| compound | space group | case | method | density of states within about 0.4 eV of the Fermi level [states/eV per atom] |
|---|---|---|---|---|
| ZnPbTi4N2 | P-6m2 | indium atom occupying a titanium lattice site (site 2 of 2), substituted fraction x = 1/16 | DFT (LDA) | 0.574 |
| HfFeP | Pnma | - | DFT-PBEsol | 0.670 |
| LaRh2Si2N | I4/mmm | - | N12 | 0.447 |
| Ti5Al2N3 | R-3m | Hf substituting for Ti (site 2 of 3), 1 in 20 | r²SCAN+rVV10 | 0.431 |
| WPd4Au | Pmmm | - | hybrid DFT (HSE06) | 0.413 |
| W2MoCrC4 | P-62m | - | DFT-PBEsol | 0.341 |
| Pt3Pd5 | R-3m | neutral Pd vacancy (site 1 of 3), 32-atom cell | DFT (r2SCAN) | 1.506 |
| ordered LaRuIrAs1.5P0.5 | C2 | - | OFR2 | 0.524 |
| ordered W0.5Mo0.5 | Amm2 | neutral molybdenum on the tungsten site (site 3 of 3), supercell size: 36 atoms | TM | 0.577 |
| Sr3Al11 | C2/m | - | r²SCAN+SOC | 0.356 |
| 1T-palladium ditelluride | - | iron atom occupying a palladium lattice site, substituted fraction x = 1/9 | hybrid DFT (HSE06) | 0.332 |
| orthorhombic platinum silicide | - | rhodium atom occupying a platinum lattice site, with 6.25% rhodium | DFT-PBEsol | 0.246 |